{"compound": "solid Mg(C8H20N2)(hfac)2 (C8H20N2 has SMILES CCN(CC)CCN(C)C)", "system": "molecular crystal, space group P21/c, 4 formula units per primitive cell, an ordered model of a disordered crystal", "method": "rev-vdW-DF2", "mean Mg-O bond length [Å]": 2.067, "mean Mg-N bond length [Å]": 2.255, "intermolecular d_min(F···H) [Å]": 2.31, "shortest intermolecular F···F distance [Å]": 2.69, "shortest intermolecular H···H distance [Å]": 2.26}